First-principles data

We ran HSE06 on Na4Ni5O10 in P-1 and found that its highest vibration at Γ, without the longitudinal shift, in HSE06 is 651 cm⁻¹, its strength of the strongest infrared line in HSE06 is 2168 km/mol per formula unit, its strength per volume of all the infrared lines in HSE06 is 47.49 km/mol per Å³, its share of the strongest infrared line in the strength of all, in HSE06 is 24 % and its frequency of the strongest infrared line in HSE06 is 550 cm⁻¹.